With LAK on r²SCAN geometries, we obtain for an O atom (bonded to 2 In and 1 Ga; 2.94 Å from the defect) at an O vacancy with one H 2.7 Å away (charge -1; as H on metal; the missing O was bonded to 3 In; the metals nearest to the vacant site are Ga at 1.6 Å, In at 2.1 Å, In at 2.1 Å, In at 2.2 Å and In at 3.9 Å) in amorphous 10:1:1 indium-gallium-zinc oxide (remark: such values missed their lab check; a learned potential made the glass; it may ionize in a larger cell; metals trap two of the electrons, and in HSE06 such forms are almost never as stable as charge +1) a ¹⁷O quadrupole coupling constant (C_Q) of 3.78 MHz.
With LAK on r²SCAN geometries, we obtain for an O atom (bonded to 1 In, 1 Ga and 2 Zn; 2.80 Å from the defect) at an O vacancy holding one H (charge -1; as H on metal; the missing O was bonded to 1 Ga and 2 Zn; nearest metals Ga at 1.6 Å, Zn at 1.7 Å, Zn at 2.3 Å, Zn at 3.1 Å and Zn at 3.2 Å) in amorphous In-Ga-Zn oxide (In:Ga:Zn = 1:1:4) (remark: such values missed their lab check; a learned potential made the glass; metals trap two of the electrons, and in HSE06 such forms are almost never as stable as charge +1; the sign means little, as η is near 1) a ¹⁷O quadrupole coupling constant (C_Q) of -2.58 MHz.
With HSE06 on r²SCAN geometries, we obtain for an O atom (bonded to 3 In; 3.04 Å from the defect) at an O vacancy holding two H (charge 0; as two H on metals; the missing O was bonded to 3 In; nearest metals In at 2.2 Å, In at 2.3 Å, In at 2.4 Å, In at 3.2 Å and In at 3.2 Å) in amorphous In₂O₃ (remark: such values missed their lab check; a learned potential made the glass) a ¹⁷O quadrupole coupling constant (C_Q) of -3.64 MHz.
Calculations on an O atom (bonded to 3 In; 3.10 Å from the defect) at an O vacancy holding one H (charge +1; as H on metal; the missing O was bonded to 1 In and 2 Ga; nearest metals Ga at 1.9 Å, Ga at 2.5 Å, In at 2.6 Å, In at 2.9 Å and Ga at 3.6 Å) in amorphous In-Ga oxide (In:Ga = 2:1) with r²SCAN (remark: such values missed their lab check; a learned potential made the glass) yield a ¹⁷O quadrupole coupling constant (C_Q) of 5.60 MHz and a quadrupolar asymmetry of 0.75.
Calculations on an O atom (bonded to 4 In; 2.95 Å from the defect) at an O vacancy holding two H (charge +2; as one H on metal and a hydroxyl; the missing O was bonded to 1 In, 2 Ga and 1 Zn; nearest metals Ga at 1.7 Å, Zn at 2.0 Å, In at 2.2 Å, Ga at 2.9 Å and In at 3.8 Å) in amorphous 2:1:1 indium-gallium-zinc oxide with HSE06 on r²SCAN geometries (remark: such values missed their lab check; a learned potential made the glass) yield a ¹⁷O quadrupole coupling constant (C_Q) of 3.13 MHz.
With r²SCAN, we obtain for an O atom (bonded to 2 In and 2 Zn; 2.93 Å from the defect) at an O vacancy holding two H (charge +2; as one H on metal and a hydroxyl; the missing O was bonded to 4 In; nearest metals In at 2.1 Å, In at 2.3 Å, In at 2.3 Å, In at 2.7 Å and Zn at 3.7 Å) in amorphous In-Zn mixed oxide with a molar In-to-Zn ratio of 2:1 (remark: such values missed their lab check; a learned potential made the glass) a ¹⁷O quadrupole coupling constant (C_Q) of 4.14 MHz and a quadrupolar asymmetry of 0.48.
Calculations on an O atom (bonded to 2 In and 1 Ga; 2.75 Å from the defect) at an O vacancy (charge 0; the missing O was bonded to 1 In and 2 Ga; nearest metals Ga at 1.8 Å, In at 1.8 Å, Ga at 2.8 Å, Ga at 3.3 Å and Zn at 3.3 Å) in amorphous In-Ga-Zn oxide (In:Ga:Zn = 1:3:2) with HSE06 on r²SCAN geometries (remark: such values missed their lab check; a learned potential made the glass) yield a ¹⁷O quadrupole coupling constant (C_Q) of 5.96 MHz.
With LAK on r²SCAN geometries, we obtain for an O atom (bonded to 2 In and 1 Ga; 3.93 Å from the defect) at interstitial H (charge -1; as H on metal; nearest metals In at 1.8 Å, In at 2.0 Å, Zn at 2.5 Å, Zn at 2.7 Å and In at 2.9 Å) in amorphous In-Ga-Zn oxide (In:Ga:Zn = 5:1:3) (remark: such values missed their lab check; a learned potential made the glass; usually not the lowest form at this charge) a ¹⁷O quadrupole coupling constant (C_Q) of 3.58 MHz.
With LAK on r²SCAN geometries, we obtain for an O atom (bonded to 3 Ga at 1.82 to 1.88 Å) (the higher in coupling of 2 such) in amorphous In-Ga mixed oxide with a molar In-to-Ga ratio of 1:5 (defect-free, melt-quenched sample 4) (remark: such values missed their lab check; a learned potential made the glass) a ¹⁷O quadrupole coupling constant (C_Q) of 4.82 MHz.
Calculations on an O atom (bonded to 3 In and 1 Ga at 1.89 to 2.24 Å) in amorphous In-Ga mixed oxide with a molar In-to-Ga ratio of 3:1 (defect-free, melt-quenched sample 8) with LAK on r²SCAN geometries (remark: such values missed their lab check; a learned potential made the glass) yield a ¹⁷O quadrupole coupling constant (C_Q) of 1.71 MHz.
With LAK on r²SCAN geometries, we obtain for an O atom (bonded to 3 In at 2.06 to 2.16 Å) in amorphous In-Zn mixed oxide with a molar In-to-Zn ratio of 5:1 (defect-free, melt-quenched sample 4) (remark: such values missed their lab check; a learned potential made the glass) a ¹⁷O quadrupole coupling constant (C_Q) of 4.53 MHz.
Calculations on an O atom (bonded to 1 In, 1 Ga and 1 Zn at 1.85 to 2.05 Å) in amorphous 2:1:3 indium-gallium-zinc oxide (defect-free, melt-quenched sample 5) with r²SCAN with semicore states (remark: such values missed their lab check; a learned potential made the glass) yield a ¹⁷O quadrupole coupling constant (C_Q) of 4.87 MHz.
Calculations on an O atom (bonded to 1 In and 2 Ga; 2.97 Å from the defect) at an O vacancy (charge +2; the missing O was bonded to 1 In and 3 Ga; nearest metals Ga at 1.8 Å, Ga at 2.3 Å, In at 2.8 Å, Ga at 3.2 Å and Ga at 3.5 Å) in amorphous In-Ga mixed oxide with a molar In-to-Ga ratio of 1:2 with HSE06 on r²SCAN geometries (remark: such values missed their lab check; a learned potential made the glass) yield a ¹⁷O quadrupole coupling constant (C_Q) of 4.05 MHz.
Calculations on an O atom (bonded to 1 In and 2 Ga; 2.74 Å from the defect) at an O vacancy with one H 2.2 Å away (charge -1; as H on metal; the missing O was bonded to 2 In and 2 Ga; the metals nearest to the vacant site are In at 1.5 Å, Zn at 1.7 Å, In at 2.3 Å, Ga at 2.8 Å and Ga at 3.7 Å) in amorphous In-Ga-Zn oxide (In:Ga:Zn = 4:2:3) with LAK on r²SCAN geometries (remark: such values missed their lab check; a learned potential made the glass; metals trap two of the electrons, and in HSE06 such forms are almost never as stable as charge +1) yield a ¹⁷O quadrupole coupling constant (C_Q) of 4.94 MHz.
Calculations on an O atom (bonded to 2 In and 1 Ga; 3.40 Å from the defect) at interstitial H (charge +1; as a hydroxyl; nearest metals Ga at 2.5 Å, Zn at 2.6 Å, Zn at 2.8 Å, In at 2.9 Å and In at 2.9 Å) in amorphous In-Ga-Zn oxide (In:Ga:Zn = 2:3:1) with LAK on r²SCAN geometries (remark: such values missed their lab check; a learned potential made the glass) yield a ¹⁷O quadrupole coupling constant (C_Q) of 5.21 MHz.
With LAK on r²SCAN geometries, we obtain for an O atom (bonded to 3 In and 1 Zn; 2.67 Å from the defect) at an O vacancy with one H 2.6 Å away (charge -1; as H on metal; the missing O was bonded to 2 In and 1 Zn; the metals nearest to the vacant site are In at 1.5 Å, In at 1.9 Å, Zn at 3.3 Å, Zn at 3.4 Å and Zn at 3.5 Å) in reduced-density amorphous InGaZnO₄ (ρ = 5.53 g cm⁻³) (remark: such values missed their lab check; a learned potential made the glass; the structure isn't a minimum in HSE06; metals trap two of the electrons, and in HSE06 such forms are almost never as stable as charge +1) a ¹⁷O quadrupole coupling constant (C_Q) of 2.06 MHz.
With r²SCAN with semicore states, we obtain for an O atom (bonded to 3 Ga at 1.85 to 1.97 Å) (the lower in coupling of 2 such) in amorphous Ga-Zn mixed oxide with a molar Ga-to-Zn ratio of 2:1 (defect-free, melt-quenched sample 3) (remark: such values missed their lab check; a learned potential made the glass) a ¹⁷O quadrupole coupling constant (C_Q) of 4.34 MHz.
Calculations on an O atom (bonded to 1 Ga and 2 Zn at 1.82 to 1.93 Å) in amorphous 1:3:6 indium-gallium-zinc oxide (defect-free, melt-quenched sample 7) with r²SCAN with semicore states (remark: such values missed their lab check; a learned potential made the glass) yield a ¹⁷O quadrupole coupling constant (C_Q) of 5.08 MHz.
Calculations on an O atom (bonded to 3 Ga; 2.68 Å from the defect) at an O vacancy (charge 0; the missing O was bonded to 3 Ga; nearest metals Ga at 1.4 Å, Ga at 1.6 Å, Ga at 2.6 Å, Ga at 3.3 Å and Ga at 3.3 Å) in amorphous Ga-Zn mixed oxide with a molar Ga-to-Zn ratio of 5:1 with r²SCAN (remark: such values missed their lab check; a learned potential made the glass; includes a lasting rearrangement of the glass) yield a ¹⁷O quadrupole coupling constant (C_Q) of 4.17 MHz and a quadrupolar asymmetry of 0.23.
Calculations on an O atom (bonded to 1 In and 3 Zn at 1.91 to 2.08 Å) in amorphous In-Zn oxide (In:Zn = 1:2) (defect-free, quenched sample 7) with LAK on r²SCAN geometries (remark: such values missed their lab check; a learned potential made the glass) yield a ¹⁷O quadrupole coupling constant (C_Q) of -0.93 MHz.
With r²SCAN with semicore states, we obtain for an O atom (bonded to 2 Ga and 1 Zn at 1.81 to 2.09 Å) in amorphous Ga-Zn mixed oxide with a molar Ga-to-Zn ratio of 1:1 (defect-free, melt-quenched sample 4) (remark: such values missed their lab check; a learned potential made the glass; the sign means little, as η is near 1) a ¹⁷O quadrupole coupling constant (C_Q) of -4.44 MHz.
Calculations on an O atom (bonded to 1 In and 3 Ga; 3.19 Å from the defect) at interstitial H (charge +1; as a hydroxyl; nearest metals Ga at 2.4 Å, In at 2.8 Å, Ga at 2.8 Å, Ga at 3.0 Å and In at 3.1 Å) in amorphous In-Ga-Zn oxide (In:Ga:Zn = 1:4:1) with HSE06 on r²SCAN geometries (remark: such values missed their lab check; a learned potential made the glass) yield a ¹⁷O quadrupole coupling constant (C_Q) of 2.65 MHz.
With LAK on r²SCAN geometries, we obtain for an O atom (bonded to 4 In at 2.11 to 2.27 Å) (the lower in coupling of 2 such) in amorphous In-Zn oxide (In:Zn = 1:1) (defect-free, quenched sample 6) (remark: such values missed their lab check; a learned potential made the glass) a ¹⁷O quadrupole coupling constant (C_Q) of -2.02 MHz.
Calculations on an O atom (bonded to 1 Ga and 3 Zn at 1.88 to 2.09 Å) in amorphous Ga-Zn mixed oxide with a molar Ga-to-Zn ratio of 1:2 (defect-free, melt-quenched sample 3) with LAK on r²SCAN geometries (remark: such values missed their lab check; a learned potential made the glass) yield a ¹⁷O quadrupole coupling constant (C_Q) of -2.54 MHz.
With LAK on r²SCAN geometries, we obtain for an O atom (bonded to 1 Ga and 2 Zn; 2.73 Å from the defect) at interstitial H (charge -1; as H on metal; nearest metals Zn at 1.6 Å, Zn at 1.7 Å, Zn at 2.5 Å, Zn at 3.0 Å and Ga at 3.0 Å) in amorphous Ga-Zn mixed oxide with a molar Ga-to-Zn ratio of 1:5 (remark: such values missed their lab check; a learned potential made the glass; usually not the lowest form at this charge; includes a lasting rearrangement of the glass) a ¹⁷O quadrupole coupling constant (C_Q) of 4.57 MHz.
Calculations on an O atom (bonded to 2 Ga and 1 Zn; 3.06 Å from the defect) at an O vacancy (charge 0; the missing O was bonded to 2 Ga and 1 Zn; nearest metals Zn at 1.6 Å, Ga at 1.7 Å, Ga at 2.3 Å, Ga at 2.8 Å and Zn at 3.7 Å) in amorphous 1:2:1 indium-gallium-zinc oxide with HSE06 on r²SCAN geometries (remark: such values missed their lab check; a learned potential made the glass) yield a ¹⁷O quadrupole coupling constant (C_Q) of 5.82 MHz.
With LAK on r²SCAN geometries, we obtain for an O atom (bonded to 3 In; 3.52 Å from the defect) at interstitial H (charge -1; as H on metal; nearest metals In at 1.8 Å, Zn at 2.1 Å, Ga at 2.7 Å, Zn at 3.1 Å and Ga at 3.5 Å) in amorphous 3:2:1 indium-gallium-zinc oxide (remark: such values missed their lab check; a learned potential made the glass; usually not the lowest form at this charge) a ¹⁷O quadrupole coupling constant (C_Q) of 5.72 MHz.
With LAK on r²SCAN geometries, we obtain for an O atom (bonded to 1 In, 1 Ga and 2 Zn; 3.39 Å from the defect) at interstitial H (charge +1; as a hydroxyl; nearest metals In at 2.4 Å, Zn at 2.5 Å, In at 2.6 Å, In at 2.7 Å and In at 3.0 Å) in amorphous 5:1:6 indium-gallium-zinc oxide (remark: such values missed their lab check; a learned potential made the glass; the sign means little, as η is near 1) a ¹⁷O quadrupole coupling constant (C_Q) of 3.32 MHz.
With HSE06 on r²SCAN geometries, we obtain for an O atom (bonded to 3 Ga; 3.21 Å from the defect) at interstitial H (charge +1; as a hydroxyl; nearest metals Ga at 2.5 Å, Ga at 2.5 Å, Ga at 2.7 Å, Ga at 2.9 Å and Ga at 3.1 Å) in amorphous Ga₂O₃ (remark: such values missed their lab check; a learned potential made the glass) a ¹⁷O quadrupole coupling constant (C_Q) of 6.53 MHz.
With HSE06 on r²SCAN geometries, we obtain for an O atom (bonded to 1 In and 2 Ga; 3.46 Å from the defect) at an O vacancy with one H 2.5 Å away (charge -1; as H on metal; the missing O was bonded to 3 In; the metals nearest to the vacant site are In at 1.6 Å, In at 1.9 Å, In at 2.2 Å, Ga at 3.2 Å and In at 3.5 Å) in amorphous In-Ga oxide (In:Ga = 1:1) (remark: such values missed their lab check; a learned potential made the glass; metals trap two of the electrons, and in HSE06 such forms are almost never as stable as charge +1) a ¹⁷O quadrupole coupling constant (C_Q) of 6.69 MHz.
Calculations on an O atom (bonded to 1 In, 1 Ga and 1 Zn; 3.04 Å from the defect) at an O vacancy (charge +2; the missing O was bonded to 2 In and 1 Ga; nearest metals In at 2.3 Å, In at 2.3 Å, Ga at 3.2 Å, Ga at 3.3 Å and Ga at 3.3 Å) in amorphous In-Ga-Zn oxide (In:Ga:Zn = 1:1:2) with LAK on r²SCAN geometries (remark: such values missed their lab check; a learned potential made the glass; includes a lasting rearrangement of the glass) yield a ¹⁷O quadrupole coupling constant (C_Q) of 4.79 MHz.
With r²SCAN, we obtain for an O atom (bonded to 2 In and 2 Zn; 2.83 Å from the defect) at interstitial H (charge -1; as H on metal; nearest metals Zn at 1.6 Å, Zn at 1.7 Å, Zn at 2.4 Å, Zn at 2.5 Å and In at 3.1 Å) in amorphous In-Zn mixed oxide with a molar In-to-Zn ratio of 1:5 (remark: such values missed their lab check; a learned potential made the glass; usually not the lowest form at this charge) a ¹⁷O quadrupole coupling constant (C_Q) of 3.04 MHz and a quadrupolar asymmetry of 0.16.